Calculated properties

Formula, Space group, Functional, Remark, Result
cubic BeO2, Pa-3, r2SCAN+D3(BJ), doubtful, hole mass (harmonic mean over directions) 1.079 m_e
trigonal In2GaAl3P6, P31m, TASK, -, hole mass (harmonic mean over directions) 0.373 m_e
cubic TaRuAs, F-43m, r²SCAN, -, hole mass (harmonic mean over directions) 0.618 m_e
monoclinic YScBi2O8, P2, LDA, doubtful, hole mass (harmonic mean over directions) 2.382 m_e
monoclinic Hf3TeS2H3Br3, Cm, r2SCAN+rVV10, -, hole mass (harmonic mean over directions) 0.783 m_e; energy of mixing from HfSHBr and HfTeHBr in the R3m structure 2.670 meV/atom
triclinic AsSe4SF, P1, rVV10, -, hole mass (harmonic mean over directions) 0.678 m_e; shear modulus (Hill average) 8.48 GPa; Young's modulus (Hill average) 22.01 GPa; highest zone-centre vibration of the computed cell 420.3 cm⁻¹; Poisson's ratio (Hill average) 0.297
rhombohedral Li2TaBiO6, R3, r2SCAN+rVV10, -, hole mass (harmonic mean over directions) 2.133 m_e
monoclinic Ba2CaPbS4, P2/m, PBEsol, doubtful, hole mass (harmonic mean over directions) 0.589 m_e